Q: What does HSE12 give for copper on the rhodium site in V7Rh (Im-3m, no. 229) (sublattice concentration 1/4)?
A: The mean density of states in a window of roughly ±0.4 eV centred on E_F is 0.860 states/eV per atom.

Q: What does r²SCAN give for a neutral nickel antisite on the germanium site (10-fold site) in Ni7Ge4 (P-6m2, no. 187) (Ni-rich environment, 33 atoms per supercell)?
A: The E_form is -0.3 eV.

Task: estimate the PBEsol+DMFT result for Nb3S4 (P63/m, no. 176).
Answer: largest persistent d-electron local moment in the paramagnet 0.109 Bohr magnetons and largest equal-time local magnetic moment of any d shell 1.658 Bohr magnetons

Task: estimate the PBEsol result for Cd2Si (Fm-3m, no. 225).
Answer: volume per atom 21 Å³/atom

Task: estimate the PBEsol result for the (001) surface of Sn2HgBi2 (P-1) (11.5 Å film).
Answer: mean density of states in a window of roughly ±0.2 eV centred on E_F 0.575 states/eV per atom

Task: estimate the PBEsol result for Co substituting for Pd in PtPdNi6 (P4/mmm) (1 in 4).
Answer: mean density of states in a window of roughly ±0.4 eV centred on E_F 1.466 states/eV per atom, degree of spin polarisation around E_F -56.46 %, M_tot per cell 20.09 Bohr magnetons and largest local spin magnetic moment μ_spin 1.879 Bohr magnetons

Q: What does HSE06 give for antimony on the indium site in chalcopyrite CuInTe2 (sublattice concentration 1/8)?
A: The ΔE_sub is 1.9 eV.

Task: estimate the MS0 result for a neutral vacant sulfur site (site 4 of 6) in NbW3S6Te2 (Cm, no. 8) (cell size N_atoms = 24).
Answer: mean density of states in a window of roughly ±0.4 eV centred on E_F 0.349 states/eV per atom

Task: estimate the vdW-DF3-opt2 result for nitrogen on the carbon site (next to 5 Nb and 1 Ti) in TiNb2WC2 (Pm, no. 6) (sublattice concentration 1/8).
Answer: mean density of states in a window of roughly ±0.4 eV centred on E_F 0.492 states/eV per atom

Q: What does PBEsol give for Sc3NiZn2 (Cmmm)?
A: The mean density of states in a window of roughly ±0.2 eV centred on E_F is 0.717 states/eV per atom.

Q: What does optPBE-vdW give for MnAlSi (1 1 0) (I4mm, no. 107) (film 8.5 angstroms in thickness)?
A: The largest local spin magnetic moment μ_spin is 1.960 Bohr magnetons.

Task: estimate the PBEsol result for hafnium on the zirconium site (14-fold site) in Zr3AlN (Cmcm, no. 63) (sublattice concentration 1/18).
Answer: ΔE_sub 0.1 eV

Q: What does PBEsol give for LiPtIn2 (Fm-3m, no. 225)?
A: The mean density of states in a window of roughly ±0.4 eV centred on E_F is 0.232 states/eV per atom.

Q: What does HSE06 give for zircon-type NdVO4?
A: The largest local spin magnetic moment μ_spin is 2.902 Bohr magnetons.

Q: What does PET-OMAD-S (machine-learned potential) give for Pd3AuSb8 (0001) (R-3, no. 148) (film 3.8 angstroms in thickness)?
A: The E_surf is 0.5 J/m2.

Task: estimate the HISS result for a sheet of InAlCl6 (C2) (3 layers).
Answer: conduction band minimum below the vacuum level 3.4 eV

Task: estimate the PBEsol result for Mo6Cr7 (10-11) (R-3m, no. 166) (film 8.2 angstroms in thickness).
Answer: computed electronic band gap 0.0 eV

Q: What does PBEsol give for ScAgSn (10-10) (P63mc, no. 186) (film 3.9 angstroms in thickness)?
A: The work function Φ is 4.3 eV.

Q: What does r2SCAN-L give for HfTiZr6Pd4 (I4mm)?
A: The heat of formation is -0.4 eV per atom.

Q: What does BEEF-vdW give for La2Zn3Ga2 (C2/m, no. 12)?
A: The mean density of states in a window of roughly ±0.4 eV centred on E_F is 0.626 states/eV per atom.

Task: estimate the PBEsol result for K3Na3Sb2 (Cm, no. 8).
Answer: volume per atom 35 Å³/atom

Q: What does vdW-DF3-opt2 give for neutral interstitial lanthanum in La2ScGe2 (P4/mbm, no. 127) (30 atoms per supercell, pure elements as reference) (remark: doubtful: it includes the strain energy of another functional's geometry)?
A: The E_form is 2.8 eV.

Q: What does MS2 give for zinc-blende CdSe (F-43m)?
A: The computed maximum gap around the Fermi energy is 0.951 eV and the computed occupied-unoccupied gap is 0.951 eV.
As measured, CdSe (F-43m) has a band gap of 1.7 eV (zincblende, 300 K).

Q: What does PBEsol give for a (100) film of ZrCoBC (about 10 Å thick, orientation given in the ordered crystal's axes, with manganese in place of the outermost cobalt)?
A: The net magnetization is 0.2 μ_B/atom.